Computed values

[r2SCAN+rVV10//rev-vdW-DF2] surface reaction Co(CH2CHCH2)(CO)3(ads) → Co(CH2CHCH)(CO)3(ads) + H(ads) on Co/Si-terminated CoSi(100) initially covered with CO at 3.8 per nm², lateral cell area: 1.56 nm² (remark: the same calculation in rev-vdW-DF2 missed its lab check on clean surfaces' barriers; the slab's lower magnetic state isn't used): Ea from the adsorbed reactant = 1.16 eV, reverse reaction barrier with respect to separately adsorbed products = 1.31 eV, ETS relative to the gas-phase reactant = -1.40 eV
[RPBE//rev-vdW-DF2] Ru(CH3)Cl(CO)3* → RuCl(CO)3* + CH3* on Al/Ru-terminated RuAl(110): Ea from the adsorbed reactant = 0.99 eV
[r2SCAN+rVV10//rev-vdW-DF2] the reaction Sc(Me-amd)3* → Sc(CH3NC(CH3)NCH2)(Me-amd)2* + H* on Al/Sc-terminated Al3Sc(111) precovered with 3.4 C2H5 per nm², 2.03 nm² cell, Me-amd: N,N'-dimethylacetamidinate (remark: the same calculation in rev-vdW-DF2 missed its lab check on clean surfaces' barriers): Ea from the adsorbed reactant = 1.07 eV, ETS relative to the gas-phase reactant = -0.36 eV, ΔΔE_TS (covered − clean, each vs. gas phase) = 1.35 eV
[r2SCAN+rVV10//rev-vdW-DF2] reaction Al(hfac)(CH3)* → Al(CH3)* + hfac* on Rh(100), hfac: hexafluoroacetylacetonate (remark: the same calculation in rev-vdW-DF2 missed its lab check): Ea from the adsorbed reactant = 1.21 eV
[rev-vdW-DF2] HCOOH* → HCOO* + H* on Ru(0001) at a DMBD precoverage of 1.3 nm⁻², 1.59 nm² cell, dmbd: 2,3-dimethylbutadiene (remark: this method missed its lab check on clean surfaces' barriers): Ea from the adsorbed reactant = 0.22 eV, reverse reaction barrier with respect to separately adsorbed products = 1.37 eV
[optB88-vdW//rev-vdW-DF2] the reaction SiH3Cl* → SiH3* + Cl* on Si-terminated HfSi(210) (axes b < c < a) (remark: the same calculation in rev-vdW-DF2 missed its lab check; it probably has a faster way to split): Ea from the adsorbed reactant = 0.02 eV, ETS relative to the gas-phase reactant = -1.47 eV
[optB88-vdW//rev-vdW-DF2] the reaction Ir(CH2CHCH2)(CO)3* → Ir(CO)3* + CH2CHCH2* on Ir(100) (remark: the same calculation in rev-vdW-DF2 missed its lab check; it probably has a faster way to split): Ea from the adsorbed reactant = 0.39 eV, ETS relative to the gas-phase reactant = -4.61 eV
[optB88-vdW//rev-vdW-DF2] SiH3N(CH3)2* → N(CH3)2* + SiH3* on I-precovered, Si-terminated NbSi2(10-12) (5.2 I/nm²), lateral cell area: 1.53 nm² (remark: the same calculation in rev-vdW-DF2 missed its lab check on clean surfaces' barriers; an adsorbed state may be short-lived; the layer rearranges into a higher form than its reference, and a lower one may exist; further bonds break past the saddle): Ea from the adsorbed reactant = 1.60 eV